First-principles data

DFT-r2SCAN predicts that AgCu5S4 (P-4) has a cell volume per atom of 16.1 A^3/atom.